formula	case	functional	remark	isotropic ³³S hyperfine coupling a [MHz]	axial ³³S hyperfine coupling b (A∥ = a + 2b) [MHz]
baddeleyite-type hafnia	S-on-O substitution next to a Cu interstitial (S_O–Cuᵢ), charge +2, spin 1/2, on the O site with 3 Hf at a mean 2.08 Å, about C1 symmetry, nucleus: S with 1 Cu at 2.25 Å and 3 Hf at 2.40 to 2.49 Å, part of the defect, 2.25 Å from the atom with the most spin	DD-PBE0 on HSE06 geometries	the isotropic part lacks core polarization	5.87	16.2